Calculated properties

Formula & Symmetry & System & Theory & Remark & Result \\
\hline
Al$_{2}$NP & #160 & +2.4% (0001) biaxial strain, out-of-plane dimension fixed & TPSS & - & strain energy per atom 13.55 meV per atom; mean in-plane stress (negative in compression) 5.739 GPa \\
CuCo$_{2}$O$_{4}$ & #160 & +2% [0001] uniaxial strain & MACE-MPA-0 (machine-learned potential) & - & strain energy per atom 2.118 meV per atom; stress along the uniaxial loading direction (positive for tension) 3.432 GPa \\
Mo$_{2}$Se$_{2}$TeS & - & 2D sheet, under an in-plane biaxial strain of +0.75% & DFT (PBE) & - & strain energy per atom 1.410 meV per atom; mean normal membrane stress (tension positive) 0.898 N/m \\
TiSnSSe3 & - & sheet, -1% uniaxial strain along a shortest lattice vector & PET-OMAD-S (machine-learned potential) & - & strain energy per atom 0.662 meV per atom; uniaxial stress (tension positive) -0.560 N/m \\
SnSi2O6 & C222 & +2% uniaxial strain along [010] & DFT (PBE) & - & strain energy per atom 1.013 meV per atom; stress along the uniaxial loading direction (positive for tension) 1.011 GPa \\
Mo$_{2}$Se$_{3}$Te & #156 & (0001) in-plane biaxial strain of +1.2% & PBE+D3(BJ) & - & strain energy per atom 3.512 meV per atom; mean in-plane stress (negative in compression) 2.340 GPa \\
GeSe & - & 2D sheet, uniaxial strain of +1.5% parallel to the shortest primitive vector & DFT (PBE) & - & strain energy per atom 0.914 meV per atom; uniaxial stress (tension positive) 0.486 N/m \\
In$_{4}$Ga$_{3}$P$_{6}$As & #8 & shear strain of +2.25% between the [010] and [100] directions & DFT (r2SCAN) & - & strain energy per atom 1.931 meV per atom; shear stress component 1.162 GPa \\
SrHfO$_{3}$ & #127 & -1.5% [110] uniaxial strain & DFT (r2SCAN) & - & strain energy per atom 2.982 meV per atom; stress along the uniaxial loading direction (positive for tension) -4.515 GPa \\
RuNiSi$_{2}$ & #4 & (100) in-plane biaxial strain of +0.8% & DFT (PBE) & - & strain energy per atom 1.636 meV per atom; mean in-plane stress (negative in compression) 2.632 GPa \\
GaAlAs$_{2}$ & #160 & (0001) in-plane biaxial strain of -1.6% & GFN1-xTB (tight binding) & - & strain energy per atom 4.850 meV per atom; mean in-plane stress (negative in compression) -2.163 GPa \\
TiWO$_{5}$ & #6 & (001) in-plane biaxial strain of -1% & PET-OMat-S (machine-learned potential) & - & strain energy per atom 3.678 meV per atom; mean in-plane stress (negative in compression) -4.822 GPa \\
Ta$_{2}$NbN$_{3}$ & #174 & (0001) in-plane biaxial strain of -3.6% & PET-OMat-S (machine-learned potential) & - & strain energy per atom 62.56 meV per atom; mean in-plane stress (negative in compression) -24.66 GPa \\
antiperovskite MgCNi$_{3}$ & - & (001) in-plane biaxial strain of -1.6% & SevenNet-0 (machine-learned potential) & - & strain energy per atom 3.408 meV per atom; mean in-plane stress (negative in compression) -3.161 GPa \\
TiSnS$_{4}$ & #74 & -4.5% (001) biaxial strain, out-of-plane dimension fixed & DFT (PBEsol) & - & strain energy per atom 30.55 meV per atom; mean in-plane stress (negative in compression) -5.634 GPa \\
WTiO$_{4}$ & #65 & (001) in-plane biaxial strain of -1.5% & PET-OMAD-S (machine-learned potential) & - & strain energy per atom 6.122 meV per atom; mean in-plane stress (negative in compression) -6.047 GPa \\
CuPt-ordered Ga2PAs & R3m & +2% biaxial strain in the (0001) plane & MACE-MPA-0 (machine-learned potential) & - & strain energy per atom 8.396 meV per atom; mean in-plane stress (negative in compression) 2.932 GPa \\
SiGe & #160 & (11$\bar{2}$0) in-plane biaxial strain of -1% & Tersoff (force field) & - & strain energy per atom 2.535 meV per atom; mean in-plane stress (negative in compression) -1.948 GPa \\
cubic SrTiO$_{3}$ & - & -3% [111] uniaxial strain & DFT (r2SCAN) & - & strain energy per atom 10.85 meV per atom; stress along the uniaxial loading direction (positive for tension) -9.506 GPa \\
Sn$_{2}$GeSi & #115 & +0.5% [110] uniaxial strain & GFN1-xTB (tight binding) & - & strain energy per atom 0.094 meV per atom; stress along the uniaxial loading direction (positive for tension) 0.214 GPa \\
Ag7Cu5Sn3Sb & Pmm2 & +1.12% shear strain between [001] and [010] & SevenNet-l3i5 (machine-learned potential) & - & strain energy per atom 0.046 meV per atom; shear stress component 0.079 GPa \\
hexagonal Mg$_{2}$Ni & - & (11$\bar{2}$0) in-plane biaxial strain of +1.2% & EAM (force field) & doubtful: it relaxed to a cell whose proportions differ from the given one's by over 8% & strain energy per atom 1.245 meV per atom; mean in-plane stress (negative in compression) 0.839 GPa \\
Ni$_{2}$InSb & #31 & -4.5% [001] uniaxial strain & CHGNet 0.3.0 (machine-learned potential) & - & strain energy per atom 2.608 meV per atom; stress along the uniaxial loading direction (positive for tension) -1.228 GPa \\
CaCd$_{2}$As$_{2}$ & #164 & (0001) in-plane biaxial strain of +3% & LAK & - & strain energy per atom 15.78 meV per atom; mean in-plane stress (negative in compression) 3.090 GPa \\